Computed values

We ran r2SCAN+rVV10 on the reaction Si-OH + CH3OH → Si-OCH3 + H2O of one molecule with one Si-OH bond in amorphous SiO$_{2}$ with one OH group per six Si atoms (Si$_{36}$O$_{75}$H$_{6}$ model) (reaction at Si in 4-fold O coordination, cleaving a representative 1.61 Å bond to O that links 1 H and 1 Si at an angle of 122°) (remark: this method missed its lab check on reaction energies; the glass is a bond-switching model) and found that its free energy change of the reaction at 25 °C with the by-product evolved as gas and every gaseous species at 1 bar is 0.18 eV, its free energy change of the reaction at 400 °C with the by-product evolved as gas and every gaseous species at 1 bar is 0.29 eV and its free energy change of the reaction at 900 °C with the by-product evolved as gas and every gaseous species at 1 bar is 0.44 eV. When the reaction Zn-O + H2 → Zn-H + H-O of one molecule with one Zn-O bond in amorphous Zn2SiO4 (at one 1.94 Å bond picked as typical, with the attacked Zn bonded to 4 O, and the leaving O to 1 Si and 2 Zn at angles of 101° and 134° to the bond) is calculated with r2SCAN+rVV10 (remark: this method missed its lab check on reaction energies; a learned potential made the glass; other bonds change too; the search is unsure in glasses with a metal; reducing the cations instead may be far more favourable), the Δ$_{r}$G at 25 °C and gas partial pressures of 1 bar each is 1.93 eV, the Δ$_{r}$G at 400 °C and gas partial pressures of 1 bar each is 2.43 eV and the Δ$_{r}$G at 900 °C and gas partial pressures of 1 bar each is 3.11 eV.